First-principles data

Calculations on VMoN2 (space group P-6m2) with PBEsol (remark: doubtful: the average over energy may be far from the value at the Fermi level itself, and can even change the other way) yield a density of states within about 0.4 eV of the Fermi level of 0.477 states/eV per atom.

Calculations on the (3 1 1) surface plane of cubic lanthanum dihydride (10.1 Å thick film) with PBEsol yield a surface energy of 1.35 J/m².

With SevenNet-0 (machine-learned potential), we obtain for the neutral Sb vacancy in zinc blende indium antimonide (space group F-43m) (supercell size: 32 atoms, chemical potential limit: Sb-rich) a formation energy of 1.43 eV.

Calculations on neutral antisite Mo on the W sublattice in ordered W0.25Mo0.75 (space group R-3m) (supercell size: 32 atoms, chemical potential limit: W-rich) with r2SCAN (remark: doubtful: it includes the strain energy of another functional's geometry) yield a formation energy of -0.01 eV.